With SOGGA, we obtain for FeCo2Pt2Pd3 (P4/nmm) (superlattice with 2/2 periodicity) a heat of formation of -0.02 eV atom⁻¹.